DFT results

- substitutional Ru on the Ta site 3.7 Å below the N-terminated ε-TaN(10-11) surface: rev-vdW-DF2 (remark: this method missed its lab check on pure metals) substitution energy E_sub (Ru on the Ta site, elemental solid reference states) 4.32 eV
- Si(110) surface with each topmost Si atom bonded to one H atom, etch step (*Si)(*SiH)2SiH + NF2(g) → (*Si)(*SiH)2Si• + NHF2(g) (NF2• taking H), 1.25 nm² surface cell: HSE06-D3(BJ)//r2SCAN+rVV10 (remark: its k-points omit Γ, so the gap may be too wide) vacuum-aligned lowest unoccupied level of the product slab, free of gaseous products -3.71 eV
- hydroxylated α-Al2O3(0001), with 15.3 bridging OH per nm², band of the bend of OH bonded to two Al (mixed with the bend of CH bonded to two C and Ru; the highest in wavenumber of 3 such; one mode per cell) at the reacting site after the step Ru(chd)(CO)3 → Ru(chd)(CO)2* + CO (chd = 1,3-cyclohexadiene), 1.4 nm² cell: rev-vdW-DF2 (remark: not checked against measurements; the product may have lower forms) I_IR per cell (E ⊥ surface) 1.3 km/mol
- amorphous InGaO_x (In/Ga = 2/1), In atom (bonded to 6 O at 2.13 to 2.43 Å), pristine structure from quench run 8: r²SCAN (remark: such values missed their lab check, which had only other elements; a learned potential made the glass) C_Q(¹¹⁵In) 247 MHz, quadrupole asymmetry parameter η 0.29
- adsorbed RhH(PF3)4 on Rh(111) with preadsorbed CO at 5.7 per nm², surface cell area 1.57 nm²: rev-vdW-DF2 shortest rhodium-rhodium bond from adsorbate to surface 2.85 Å, nearest-neighbour P_ads–Rh_surf distance 2.30 Å, nearest-neighbour F_ads–Rh_surf distance 2.38 Å, nearest-neighbour H_ads–Rh_surf distance 1.77 Å, maximum Rh-P bond length within the adsorbate 2.42 Å, maximum F-P bond length within the adsorbate 1.67 Å
- A-lanthanum oxide, Ni-for-La substitution, N↑ − N↓ equivalent to 3 μB at q = 0 and 2 μB at q = -1: DD-r2SCAN offset ΔQ of the potential energy curve minima for charge states 0 and -1 2.35 amu^½ Å, largest single-atom relaxation between charge states 0 and -1 0.21 Å
- the reaction WOCl4* → WCl4* + O* on Si-terminated tetragonal WSi2(112) precovered with 18.5 W per nm², 1.24 nm² cell: harmonic transition-state theory on rev-vdW-DF2 (remark: this method missed its lab check on clean surfaces' barriers; an adsorbed state may be short-lived; it may split as it lands; the barrier may be far too high, as the path may not begin at the reactant's lowest pose; the saddle has no imaginary mode on a rigid slab; the layer is metastable; may be too fast, as any rise to the separated fragments isn't counted; further bonds break past the saddle) log10 of the forward rate coefficient in s⁻¹ at 200 °C 4.5, log10 of the forward rate coefficient in s⁻¹ at 300 °C 5.9, log10 of the forward rate coefficient in s⁻¹ at 400 °C 7.0
- Mo2C [Pbcn], Bi on C's site, rich limits set by the pure elements or spontaneous vacancies, ignoring other compounds: optB86b-vdW on r2SCAN geometries (remark: not checked against measurements) dissolution energy of Bi from bulk Bi (Mo-rich) 8.21 eV, dissolution energy of Bi from bulk Bi (C-rich) 8.77 eV